L10 AlMn, substitutional Ge impurity at the Al site (GeAl), 1 in 16
functional: DFT-HSE06
remark: doubtful
net spin moment of the cell: 58.75 μB

LuGaB2O6 (space group R-3), N substituting for O, 16.7% N
functional: DFT-r2SCAN
net spin moment of the cell: 1 μB
largest spin moment on one atom: 0.505 μB